{"formula": "rhombohedral Ca₂GaO₆Pt", "sg": "No. 148", "case": "P = 16 GPa", "xc": "MACE-MPA-0 (machine-learned potential)", "lowest optical phonon at the zone centre (negative if imaginary) [cm⁻¹]": -30.68}
{"formula": "trigonal AlAs₆In₅", "sg": "No. 156", "xc": "r2SCAN", "lowest optical phonon at the zone centre (negative if imaginary) [cm⁻¹]": 29.63, "mean lattice thermal conductivity at 300 K [W/(m K)]": 18.26, "lattice thermal conductivity across the c axis at 300 K [W/(m K)]": 20.36, "mean lattice thermal conductivity at 300 K with a single isotope of each element [W/(m K)]": 18.29}
{"formula": "Cu2HgSnTe4", "sg": "I-42m", "case": "+0.75% biaxial strain in the (001) plane", "xc": "PBEsol", "lowest optical phonon at the zone centre (negative if imaginary) [cm⁻¹]": 36.30}
{"formula": "monoclinic CdKLiS₂", "sg": "No. 13", "xc": "PBEsol", "lowest optical phonon at the zone centre (negative if imaginary) [cm⁻¹]": -139.6, "mean electronic relative permittivity": 4.267, "long-wavelength refractive index (mean over directions)": 2.066}